Within PBE+D3(BJ), hexagonal ZrSeTe in P-6m2 (-1% uniaxial strain along [11-20]) is found to have an average lateral strain of 0.384 %.
orthorhombic SiO2 in Fddd was studied in DFT (PBEsol), where its min. optical phonon freq. at Γ (imag. as negative) equals -31.13 cm-1, its mean electronic dielectric constant ε_∞ equals 2.371 and its static refractive index n(0) averaged over directions equals 1.540. In the lab, SiO2 (amorphous) shows an electronic permittivity of 2.1. In the lab, SiO2 (quartz) shows a refractive index of 1.544 (white light).
rhombohedral LaSb2FeO6 in R3 was studied in DFT (PBEsol), where its a-axis length equals 5.955 Å, its c equals 14.25 Å, its density equals 6.079 g/cc, its mean nearest-neighbor separation equals 2.054 Å, its minimum first-shell distance around O equals 2.009 Å and its maximum distance from O to its first-shell neighbors equals 2.274 Å.
Within HSE06 hybrid DFT, tetragonal K3PS4 in I-42m is found to have a computed electronic band gap of 3.66 eV.
orthorhombic ScLiBr4 in Cmmm was studied in PBE0, where its computed lowest direct bandgap equals 4.128 eV.
tetragonal SrO in P4/nmm was studied in MACE-MPA-0 (machine-learned potential), where its formation energy equals -2.56 eV per atom. Measurements on SrO (NaCl type, Fm-3m) find a formation enthalpy of -592 kJ/mol (298 K).
Within HSE06 hybrid DFT, tetragonal V2GdYO6 in P4/mmm (on the lattice of LaGdV2O6) (remark: doubtful) is found to have a magnetic moment of 1.10 μ_B/atom.
Within PET-OMAD-S+D3(BJ) (machine-learned potential), MgTe in Fm-3m (+1.5% biaxial strain in the (001) plane, other dimensions held) is found to have an E_strained − E_unstrained of 4.298 meV/atom and a mean biaxial stress (tension positive) of 1.786 GPa.